At the B3LYP-D4/C-PCM with 12 explicit outer waters level, [Cu(C₄H₄O₆)(H₂O)₃]⁰(aq) (octahedral, doublet, ligand bound by 1 alcohol OH and 2 carboxyl O, protonated at alcohol O and coordinated alcohol O; ligand, in any protonation state: L-tartrate) shows a mean bond length from Cu to the ligand's carboxyl O of 1.984 Å, a mean bond length from Cu to the ligand's alcohol OH of 2.478 Å, a mean bond length from Cu to water of 2.133 Å, a number of hydrogen bonds donated to the outer waters of 7 and a number of hydrogen bonds accepted from the outer waters of 5.
According to B3LYP-D4/C-PCM with 12 explicit outer waters, [Cu(C₂F₃O₂)(H₂O)₅]+ (solvent: water) (octahedral, doublet, ligand bound by 1 carboxyl O; ligand, in any protonation state: trifluoroacetate) has a mean bond length from Cu to the ligand's carboxyl O of 2.022 Å, a mean bond length from Cu to water of 2.178 Å, a number of hydrogen bonds donated to the outer waters of 9 and a number of hydrogen bonds accepted from the outer waters of 5.
At the B3LYP-D4/C-PCM with 12 explicit outer waters level, [Cu(C₄H₄O₅)(H₂O)₅]⁰(aq) (octahedral, doublet, ligand bound by 1 carboxyl O, protonated at alcohol O; ligand, in any protonation state: L-malate) shows a mean bond length from Cu to the ligand's carboxyl O of 1.961 Å, a mean bond length from Cu to water of 2.204 Å, a number of hydrogen bonds donated to the outer waters of 7 and a number of hydrogen bonds accepted from the outer waters of 8.
According to B3LYP-D4/C-PCM with 12 explicit outer waters, aqueous [Cu(C6H4NO2)(H2O)4]⁺ (octahedral, doublet, ligand bound by 1 carboxyl O and 1 ring N; ligand, in any protonation state: picolinate) has a mean bond length from Cu to the ligand's carboxyl O of 2.002 Å, a mean bond length from Cu to the ligand's ring N of 2.010 Å, a mean bond length from Cu to water of 2.236 Å, a number of hydrogen bonds donated to the outer waters of 8 and a number of hydrogen bonds accepted from the outer waters of 4.